Computed values

We ran PET-OMat-S (machine-learned potential) on GaGe₂Sb in I4̄2d and found that its elastic tensor component C44 is 35.80 GPa, its Poisson's ratio (Hill) is 0.245, its empirical Vickers hardness estimate is 4.209 GPa, its isotropic aggregate VP is 4.007 km/s, its transverse sound velocity vt of the polycrystalline aggregate is 2.330 km/s and its Debye temperature from elastic constants is 255.8 K.

We ran HSE12s on GePtSn in F4̄3m and found that its calculated E_gap is 0.00 eV.

When AlCsH₆NaRb in F4̄3m (+1% biaxial strain in the (001) plane, other dimensions held) is calculated with AM05, the strain energy Es is 0.501 meV atom⁻¹ and the half-trace of the in-plane stress tensor (compression negative) is 0.527 GPa.

When B₄InP₅ in R3m is calculated with r2SCAN+SOC, the volume is 14.3 Å³/atom.

We ran SG4 on IrPtSn₄ in P4/mmm and found that its polycrystalline shear modulus in the Voigt-Reuss-Hill approximation is 40.34 GPa, its aggregate Young's modulus Y (VRH) is 109.2 GPa, its elastic tensor component C11 is 170.5 GPa, its elastic tensor component C12 is 98.51 GPa, its elastic tensor component C13 is 100.8 GPa and its elastic tensor component C33 is 172.7 GPa.

When CsSnGaF6 in P1 (-2.4% uniaxial strain along [001]) is calculated with DFT (LDA), the volume is 16.6 Å³/atom.

When BCRu₄Sc₂Si₂ in Amm2 (on the lattice of Sc2Co4BCSi2) is calculated with PET-OMat-S (machine-learned potential), the lowest zone-center optical phonon frequency (negative if imaginary) is 81.51 cm⁻¹.

We ran r2SCAN+rVV10 on Bi₂Br₂CaCdS₄ in C2/m and found that its CBM effective mass is 0.41 m_e.

We ran DD-RSH-CAM on Al₂InN₃ in P3m1 (-3% uniaxial strain along [0001]) and found that its calculated lowest direct bandgap is 2.947 eV.

We ran hybrid DFT (HSE06) on FrLuTe₂ in P6₃/mmc (remark: without LO-TO splitting) and found that its highest Γ-point phonon frequency is 155 cm⁻¹.

When magnesium boronitride (Mg₃BN₃) in P4/mmm is calculated with WC (remark: doubtful: it includes the strain energy of another functional's geometry), the E_form is -1.07 eV atom⁻¹.

We ran r2SCAN+D3(BJ) on MoNbSe₃Te in P3m1 (-3% biaxial strain in the (0001) plane, other dimensions held) and found that its density of states within about 0.2 eV of the Fermi energy is 0.520 states/eV per atom, its strain energy Es is 26.16 meV atom⁻¹ and its half-trace of the in-plane stress tensor (compression negative) is -6.569 GPa.

We ran DFT (r2SCAN) on Ba₂CuF₂O₂ in I4/mmm and found that its volume is 16.0 Å³/atom.

When HfTi2GaB in P4/mmm is calculated with r2SCAN+SOC, the E_form is -0.45 eV atom⁻¹.

We ran DFT (LDA) on Mo₂PtRh in Pmmm and found that its E_form is -0.29 eV atom⁻¹.

When cubic zirconium mononitride (+4.5% shear strain between [001] and [110]) is calculated with hybrid DFT (HSE06), the density of states within about 0.2 eV of the Fermi energy is 0.270 states/eV per atom, the average electron speed at the Fermi level is 11.96 10⁵ m/s and the shear stress is 5.757 GPa.

We ran PBEsol on HSE06 bands + SOC on GaHNaP in P3m1 (remark: doubtful) and found that its c-axis hole mobility at 300 K is 0.951 cm²/Vs.

When Cl₄SeTe₃Zr₂ in Cm (+3% shear strain between [100] and [010]) is calculated with DFT (PBEsol) (remark: doubtful: it relaxed to a cell whose proportions differ from the given one's by over 8%), the lowest zone-center optical phonon frequency (negative if imaginary) is 57.19 cm⁻¹.

When GaS₄ScSr in P4/nbm is calculated with DFT (r2SCAN), the volume is 24.9 Å³/atom.

We ran hybrid DFT (HSE06) on In₂TaTi in P4/mmm (remark: without LO-TO splitting) and found that its highest Γ-point phonon frequency is 221 cm⁻¹.

When Cd3PbSn2S6 in Pm is calculated with DFT (r2SCAN), the highest phonon frequency at q = 0 for the cell used in the calculation is 282.7 cm⁻¹.

We ran WC on AlAs₂B₃P₂ in P3m1 and found that its density of states within about 0.2 eV of the Fermi energy is 0.153 states/eV per atom.

When ordered Cs₀.₄Li₀.₆At in C2/m is calculated with DFT (r2SCAN), the volume is 42.8 Å³/atom.

We ran rVV10 on Cl₅N₂P in P1 and found that its ρ is 1.919 g/cm3, its mean nearest-neighbour (NN) spacing is 1.849 Å, its cell length a is 5.837 Å, its b-axis length is 5.963 Å, its c-axis length is 6.325 Å and its average distance from the Cl site to its first coordination shell is 2.108 Å.